When a free-standing ZrO2 slab (parent phase: polar orthorhombic Pca21, orientation: (010), cation layers: 4) (polar axis: c, in-plane lattice: relaxed, reference area: as cut, adsorbates: none) is calculated with one-shot HSE06 on r2SCAN+rVV10 orbitals and geometries (remark: not checked against measurements; the k-mesh can miss a band edge), the ionisation energy (mean of both faces) is 8.22 eV, the electron affinity (mean of both faces) is 3.02 eV and the theoretical band gap (counting any surface states) is 5.20 eV.
We ran r2SCAN+rVV10 on a free-standing (010) film of 6 cation layers cut from monoclinic (P21/c) HfO2 (with 1 × (O replaced by NH) on each face per 26 Å² cell) (remark: the same calculation in HSE06 missed its lab check; sensitive to the arrangement of H; the k-mesh can miss a band edge) and found that its ionisation energy (from the bulk band edge, mean of both faces) is 7.10 eV.
We ran one-shot HSE06 on r2SCAN+rVV10 orbitals and geometries on a free-standing (001) film of 4 cation layers cut from monoclinic (P21/c) Hf0.5Zr0.5O2 (Hf and Zr in alternate planes, with 2 × (O replaced by 2 F) on each face per 27 Å² cell) (remark: not checked against measurements; the k-mesh can miss a band edge) and found that its ionisation energy (face with the higher vacuum level) is 10.40 eV, its ionisation energy (face with the lower vacuum level) is 10.36 eV, its electron affinity (face with the higher vacuum level) is 4.65 eV, its electron affinity (face with the lower vacuum level) is 4.60 eV and its theoretical band gap (counting any surface states) is 5.75 eV.
We ran r2SCAN+rVV10 on an unsupported 6-cation-layer slab model of the (11-20) surface of α-Al2O3 (corundum, R-3c) (bare slab, Miller indices for a 4.8 × 4.8 × 13.0 Å cell) (remark: the same calculation in HSE06 missed its lab check; the k-mesh can miss a band edge) and found that its ionisation energy (from the bulk band edge, mean of both faces) is 8.83 eV.